Simulation summary

We ran r2SCAN on Ca3Ga in Cmcm and found that its V/N is 33.7 Å^3/atom. We ran r2SCAN on CsHf4Ta2N9 in P-1 and found that its ρ is 8.21 g cm⁻³, its formation energy with respect to competing phases is 39 meV per atom and its cohesion energy is 6.87 eV atom⁻¹. We ran BEEF-vdW on CsIr2Al9 in P6/mmm and found that its calculated band gap is 0.00 eV. When KCr2Te4 in P21/m is calculated with r²SCAN+rVV10 (remark: the magnetic order is undecided), the magnetic moment is 0.80 Bohr magnetons per atom. We ran r2SCAN on yttrium borate (YBO3) in R-3c and found that its shear modulus μ is 59 GPa and its Young's modulus E is 157 GPa. We ran r2SCAN on Dy2Au2Sn in P42/mnm and found that its shear modulus μ is 38 GPa and its Young's modulus E is 99 GPa. We ran r²SCAN+rVV10 on the (010) RuTeS surface in Pbca and found that its surface energy is 1.15 J m-2. When Zr36Au17C18S in P-6m2 is calculated with r2SCAN (remark: the magnetic order is undecided), the largest atomic magnetic moment is 0.01 μ_B, the Js is 0.01 T and the absolute spin polarisation at the Fermi level is 0.00 %.